rVV10 gives Al₃Cu₅ in Cmmm, No. 65 (remark: doubtful: it includes the strain energy of another functional's geometry) an enthalpy of formation of -0.17 eV/atom.

HSE06+D3(BJ) gives Br₃HgLi in C2/m, No. 12 an enthalpy of formation of -1.15 eV/atom.